Calculated properties

Ba3La2Y2O9 (No. 146)
functional: r2SCAN+D3(BJ)
remark: doubtful: it includes the strain energy of another functional's geometry
energy of formation: -3.43 eV/atom

Sn6S2Se3Te (No. 12)
functional: PBEsol
energy of formation: -0.41 eV/atom

CaAs2S4 (No. 166)
functional: SevenNet-l3i5+D3(BJ) (machine-learned potential)
energy of formation: -0.70 eV/atom

TaMoAu2 (No. 65)
functional: LDA
energy of formation: 0.04 eV/atom

ordered Ba1.25Sr0.75Au (No. 8)
functional: rVV10
remark: doubtful: it includes the strain energy of another functional's geometry
energy of formation: -0.56 eV/atom

Ba2CN2F2 (No. 164)
functional: PET-MAD-S 1.6 (machine-learned potential)
energy of formation: -2.39 eV/atom

GaWCN (No. 156)
functional: PBEsol
energy of formation: 0.13 eV/atom

ordered AlP0.2As0.8 (No. 119)
functional: r2SCAN
energy of formation: -0.65 eV/atom

TiNbCN (No. 119)
functional: PBEsol
energy of formation: -1.21 eV/atom

ordered Ge0.25Sn0.75 (No. 67)
functional: PBEsol
energy of formation: 0.12 eV/atom

Y3Zr2N4 (P-3m1)
functional: PET-OMAD-S (machine-learned potential)
energy of formation: -1.72 eV/atom

LaY2Tl3Se6 (No. 12)
functional: r2SCAN
energy of formation: -1.63 eV/atom

Zr3Ta2AlC2 (No. 156)
functional: SCAN
energy of formation: -0.51 eV/atom

Pt4ZnGe2 (No. 123)
functional: r2SCAN+SOC
remark: doubtful: it includes the strain energy of another functional's geometry
energy of formation: -0.30 eV/atom

Bi2TlO4F (No. 12)
functional: LDA
remark: doubtful: it includes the strain energy of another functional's geometry
energy of formation: -1.58 eV/atom

Y2Ag2TeSSe2 (Cm)
functional: PBEsol
energy of formation: -1.18 eV/atom

Nb6W (No. 12)
functional: HSE06
energy of formation: -0.01 eV/atom

Cs2Na2HgSb2 (R-3m)
functional: BLYP+D3(BJ)
energy of formation: -0.35 eV/atom

PtGeSi (F-43m)
functional: SCAN
energy of formation: -0.06 eV/atom

CaAgSbO4 (No. 82)
functional: MACE-MPA-0 (machine-learned potential)
remark: doubtful: it relaxed to a cell whose proportions differ from the given one's by over 8%
energy of formation: -1.62 eV/atom

InSe3 (No. 1)
functional: r2SCAN+D3(BJ)
energy of formation: -0.37 eV/atom

MgInGaHfO6 (No. 146)
functional: r2SCAN
energy of formation: -2.64 eV/atom

ordered Hg0.25Zn0.75S0.5Se0.5 (No. 6)
functional: PBEsol
energy of formation: -0.59 eV/atom

MgGeS2 (No. 166)
functional: PBEsol
energy of formation: -0.83 eV/atom

SrCu4In (No. 216)
functional: WC
energy of formation: -0.09 eV/atom

TaMoAsP (No. 44)
functional: PBEsol
energy of formation: -0.66 eV/atom

Pb3SnS4 (No. 123)
functional: PBEsol
energy of formation: -0.52 eV/atom

SnSi5 (No. 156)
functional: revTPSS
energy of formation: 0.11 eV/atom

TiNbMo2O6 (No. 146)
functional: r2SCAN
energy of formation: -2.28 eV/atom

KTlS (No. 156)
functional: LDA
energy of formation: -0.78 eV/atom

CsPdCl3 (C2/m)
functional: SevenNet-0 (machine-learned potential)
remark: doubtful: it relaxed to a cell whose proportions differ from the given one's by over 8%
energy of formation: -1.19 eV/atom

Mg6TlGaN (No. 216)
functional: r2SCAN
energy of formation: -0.28 eV/atom